crystal	space group	system	method	remark	result	observed
rhombohedral Hf<sub>2</sub>SnSe<sub>6</sub>	R-3	-	r2SCAN+D3(BJ)	-	volumetric mass density 6.763 g/cm³; nearest-neighbor distance averaged over all atoms 2.682 Å; unit-cell parameter a 6.556 Å; c-axis length 18.79 Å; ⟨d⟩ from the Sn site to its 6 NNs 2.711 Å	-
trigonal ZrMoSe<sub>3</sub>Te	P3m1	(0001) in-plane biaxial strain of -0.5%	r2SCAN+rVV10	without LO-TO splitting	highest-frequency Γ mode without LO–TO splitting 329 cm⁻¹	-
tetragonal BaZnGeSi<sub>2</sub>	I-4m2	-	HSE03	-	DOS within ~0.2 eV of E<sub>F</sub> 0.292 states/eV per atom	-
tetragonal SrMg<sub>2</sub>Si<sub>2</sub>	I4/mmm	-	SevenNet-l3i5 (machine-learned potential)	-	cell volume per atom 22.7 Å3/atom	-
cubic Sc<sub>3</sub>Sb	Pm-3n	-	PET-MAD-S 1.6 (machine-learned potential)	-	lowest ω<sub>opt</sub>(Γ) (< 0 if imaginary) 93.36 cm⁻¹	-
LaAgO	P4/nmm	-	WC	-	formation enthalpy -2.00 eV atom⁻¹	-
ScIn2AlN4	Amm2	-	PBE0	-	calculated minimum vertical band gap 3.035 eV	-
ScAu2Sb	I4/mmm	-	PET-MAD-S 1.6 (machine-learned potential)	-	formation enthalpy -0.57 eV atom⁻¹	-
rhombohedral Zr<sub>3</sub>V<sub>3</sub>N<sub>4</sub>	R32	-	r2SCAN+SOC	-	formation enthalpy -1.24 eV atom⁻¹	-
cubic Mg<sub>4</sub>SSe<sub>3</sub>	Pm-3m	under 9 GPa	r²SCAN	-	unit-cell parameter a 5.216 Å; volumetric mass density 4.285 g/cm³; nearest-neighbor distance averaged over all atoms 2.608 Å; minimum distance from S to its nearest neighbors 2.608 Å; longest S–neighbour distance in the first coordination sphere 2.608 Å; relative volume change -9.877 %	-
Ni3In	Pm-3m	+2% uniaxial strain along [110]	LDA	-	cell volume per atom 12.2 Å3/atom	-
orthorhombic CdBe<sub>3</sub>S<sub>3</sub>Se	Pmm2	-1.5% [100] uniaxial strain	PBEsol	-	cell volume per atom 17.0 Å3/atom	-
tetragonal Cs<sub>2</sub>TeCl<sub>4</sub>I<sub>2</sub>	I4/mmm	-	r²SCAN	-	static dielectric constant ε<sub>0</sub> 8.5	-
hydrogen bromide phase III	Cmc2<sub>1</sub>	under 1.5 GPa	HSE06+D3	-	calculated band gap 5.99 eV	-
tetragonal Au<sub>3</sub>AsTe<sub>4</sub>	I-42m	(001) in-plane biaxial strain of +2.25%	LDA	-	DOS within ~0.2 eV of E<sub>F</sub> 0.492 states/eV per atom	-
tetragonal BaY<sub>2</sub>Ag<sub>3</sub>	P4/mmm	-	PET-OMat-S (machine-learned potential)	-	compression modulus 45 GPa	-
In4S4TeSe	Imm2	+3% shear strain between [010] and [001]	PBEsol	-	lowest ω<sub>opt</sub>(Γ) (< 0 if imaginary) 32.47 cm⁻¹; mean high-frequency relative permittivity 5.638; directionally averaged long-wavelength refractive index 2.374	-
orthorhombic Sn<sub>2</sub>Si<sub>5</sub>C	Cmm2	-	PBEsol	-	cell volume per atom 20.2 Å3/atom	-
tetragonal Ta<sub>2</sub>CrRu	P4/mmm	-	SevenNet-0 (machine-learned potential)	-	cell volume per atom 15.5 Å3/atom	-
tetragonal CaBeSi<sub>2</sub>As<sub>4</sub>	I-4	-	r²SCAN	doubtful	average electron effective mass 0.26 m₀	-
L12 Fe3Pt	Pm-3m	+2.4% biaxial strain in the (110) plane	HSE06	-	DOS within ~0.2 eV of E<sub>F</sub> 0.310 states/eV per atom; DOS spin polarization near E<sub>F</sub> -40.65 %; highest spin magnetic moment among all atomic sites 3.328 Bohr magnetons	unstrained Fe3Pt (ordered fcc, Pm-3m): ordered moment = 2.7 μB (for Fe)
orthorhombic HfMo<sub>3</sub>Zr<sub>2</sub>C<sub>2</sub>N<sub>4</sub>	Amm2	-	PET-OMat-S (machine-learned potential)	doubtful: the cell and its end members may not have kept one structure	mixing energy relative to Hf<sub>2</sub>ZrCN<sub>2</sub> and Mo<sub>2</sub>ZrCN<sub>2</sub> in the I4/mmm structure -18.00 meV atom⁻¹	-
monoclinic CuAl<sub>2</sub>Se<sub>3</sub>I	Cm	-	r²SCAN	-	calculated minimum vertical band gap 1.652 eV	-
rhombohedral TiTa<sub>3</sub>V<sub>2</sub>N<sub>6</sub>	R32	-	BEEF-vdW	-	DOS within ~0.4 eV of E<sub>F</sub> 0.373 states/eV per atom	-
tetragonal Li<sub>2</sub>HgCl<sub>4</sub>	I-42m	under 0.5 GPa	HSE06	-	calculated band gap 4.28 eV	-
tetragonal HfPd<sub>2</sub>Au	I4/mmm	-	HSE06	-	DOS within ~0.2 eV of E<sub>F</sub> 0.257 states/eV per atom; mean carrier speed at the Fermi energy 7.532 10⁵ m/s	-
monoclinic Cd<sub>2</sub>MgSTe<sub>2</sub>	Cm	-	PBEsol	-	average electron effective mass 0.12 m₀	-
hexagonal Mo<sub>3</sub>Rh<sub>2</sub>Co	P-6m2	under 4 GPa	SCAN	-	net spin moment 0.16 μB/atom	-
trigonal Pt<sub>3</sub>Ag<sub>2</sub>Cu	P-3m1	under uniaxial strain of +2% in the [11-20] direction, other dimensions fixed	r²SCAN	-	lowest ω<sub>opt</sub>(Γ) (< 0 if imaginary) 31.28 cm⁻¹	-
tetragonal Si<sub>3</sub>C<sub>2</sub>Ge	I-4m2	-	PBEsol	-	c-axis resistivity–mean free path product 75.38 10⁻¹⁶ Ω m²	-
orthorhombic Rb<sub>2</sub>SnBrI<sub>3</sub>	Immm	-	HLE16	-	reciprocal of the direction-averaged inverse hole effective mass 0.236 m₀	-
tetragonal Mo<sub>2</sub>IrSi<sub>3</sub>	P4/mmm	-	r²SCAN	without LO-TO splitting	highest-frequency Γ mode without LO–TO splitting 369 cm⁻¹	-